Simulation summary

compound & method & remark & result \\
\hline
CsICl$_{2}$(01$\bar{1}$2)/BaBiO$_{3}$(001) junction, lattice match 2 & r2SCAN+rVV10 with HSE06 band edges & - & ΔE$_{v}$ (CsICl$_{2}$ relative to BaBiO$_{3}$) -1.05 eV; ΔE$_{c}$ (CsICl$_{2}$ relative to BaBiO$_{3}$) 1.57 eV \\
NiSb$_{2}$(010)/Rb$_{2}$HgO$_{2}$(110), lattice match 2 & r2SCAN+rVV10 & this method failed a lab check: work of separation & work of separation 0.467 J m-2 \\
Pm-3m TmTl(110) on Pnma TiSi(110) & r2SCAN+rVV10 & - & work of separation 2.31 J m-2; shortest interatomic distance across the interface 2.68 angstrom; contact potential -0.247 eV \\
Immm Nb3B4(101) on P6222 NbGe2(10-10) & r2SCAN+rVV10 & - & work of separation 3.67 J m-2; shortest interatomic distance across the interface 2.21 angstrom; contact potential 0.233 eV \\